Simulation summary

(11-20) YAgSe2 surface (space group No. 164), film thickness 4.0 Å | LDA | ionisation energy 5.62 eV
ZnAlSbTe (space group Cm) | r²SCAN | V/N 28.9 A^3/atom
hafnium tungstate (HfW2O8) (space group No. 164), nanosheet, 3 ML | rVV10 | ionisation energy 9.05 eV
Pt2S2SeTe (space group No. 10), neutral antisite sulfur on the tellurium sublattice, supercell size: 24 atoms | mBEEF | DOS within ~0.4 eV of E_F 0.098 states/eV per atom
In6Ga2As4Sb3P (space group No. 42) | MACE-MPA-0 (machine-learned potential) | G_VRH 21.09 GPa | E_VRH 55.29 GPa | highest Γ-point phonon frequency of the simulation cell 304.0 cm⁻¹ | In3GaAs2Sb2–In3GaAs2P2 mixing energy (Pmm2 endmembers as reference) 3.266 meV/atom | ν (Hill average) 0.311 | theoretical Vickers hardness (H_v, empirical model) 3.184 GPa
pyrochlore lutetium pyrogermanate, aluminum incorporated on the germanium sublattice, 1 in every 8 substituted | GGA-PBEsol | calculated largest E_g near the Fermi energy 3.514 eV | calculated HOMO-LUMO energy gap ΔE_HL 0.000 eV
MgCdZn2Te4 (space group No. 156) | PET-MAD-S 1.6 (machine-learned potential) | lowest zone-centre optic mode frequency (negative when imaginary) 26.75 cm⁻¹
Ta5CdS12 (space group No. 143), two solute atoms far from each other | rev-vdW-DF2 | DOS within ~0.4 eV of E_F 0.354 states/eV per atom